CaPt<sub>2</sub>Al<sub>2</sub> intermetallic [I4/mmm], (001) surface plane by r2SCAN => specific surface energy 1.28 J/m2
(112)-oriented PbYBiZrO<sub>6</sub> surface [P4bm] by r²SCAN+rVV10 (remark: may be polar) => specific surface energy 0.91 J/m2
(30-31)-oriented θ-tantalum mononitride surface by r2SCAN => specific surface energy 3.22 J/m2
Ni6Si2B [P-62m], (10-10) surface, no spin by PBEsol => specific surface energy 2.43 J/m2
(0001)-oriented Tl<sub>3</sub>AsS<sub>3</sub> surface [R3m] by r²SCAN+rVV10 => specific surface energy 0.32 J/m2
K3Pb5ThF17 [P1], (10-1) surface by r2SCAN => specific surface energy 0.31 J/m2
(01-11)-oriented Sr<sub>2</sub>SF<sub>2</sub> surface [P-3m1] by r2SCAN => specific surface energy 0.42 J/m2
mercury gallium oxide (HgGa<sub>2</sub>O<sub>4</sub>) [Fd-3m], (210) surface plane by r2SCAN (remark: may be polar) => specific surface energy 1.10 J/m2
(321)-oriented TlGeTe<sub>2</sub> surface [I4/mcm] by r²SCAN+rVV10 (remark: perhaps lowered by a distortion) => specific surface energy 0.34 J/m2
zirconium silicide (Zr<sub>3</sub>Si<sub>2</sub>) [P4/mbm], (111) surface plane by r2SCAN => specific surface energy 2.06 J/m2
magnesium cadmium tin phosphide (MgCdSn<sub>2</sub>P<sub>4</sub>) [I-4], (101) surface plane by r²SCAN+rVV10 => specific surface energy 0.88 J/m2
Pd<sub>2</sub>CuGa intermetallic [I4/mmm], (112) surface plane by PBEsol => specific surface energy 1.50 J/m2
(101)-oriented Sr<sub>3</sub>Ca<sub>3</sub>HfSn<sub>5</sub>O<sub>18</sub> surface [P2<sub>1</sub>/m] by r2SCAN => specific surface energy 1.19 J/m2
SiC [Pa-3], (210) surface by r2SCAN => specific surface energy 2.01 J/m2 [expt.: SiC (hexagonal, P63mc): mean surface energy = 3 J/m²]
calcium dioxide (CaO<sub>2</sub>) [I4/mmm], (001) surface plane by r2SCAN => specific surface energy 0.21 J/m2
copper gallium aluminum oxide (Cu<sub>2</sub>GaAlO<sub>4</sub>) [C2/m], (10-1) surface plane by r2SCAN => specific surface energy 0.96 J/m2
(10-15)-oriented Ti<sub>4</sub>SiC<sub>3</sub> surface [P6<sub>3</sub>/mmc] by r2SCAN => specific surface energy 2.93 J/m2
cuprite (dicopper oxide), (110) surface plane by r²SCAN+rVV10 => specific surface energy 1.17 J/m2
Na2GaAlSn4 [P21], (10-1) surface by r2SCAN => specific surface energy 0.54 J/m2
(100)-oriented spinel magnesium scandium sulfide surface by r2SCAN => specific surface energy 0.62 J/m2
nickel gallium oxide (Ni<sub>2</sub>GaO<sub>4</sub>) [Pmma], (100) surface plane by r2SCAN => specific surface energy 1.49 J/m2
aluminum silicide (AlSi<sub>2</sub>) [I4<sub>1</sub>/amd], (101) surface plane by r2SCAN => specific surface energy 0.95 J/m2
CoNiBe<sub>2</sub> intermetallic [P4/mmm], (102) surface plane, without spin polarization by r2SCAN => specific surface energy 2.95 J/m2
(0001)-oriented GeSb<sub>2</sub>B<sub>6</sub>N<sub>6</sub>Te surface [P3] by r²SCAN+rVV10 => specific surface energy 0.14 J/m2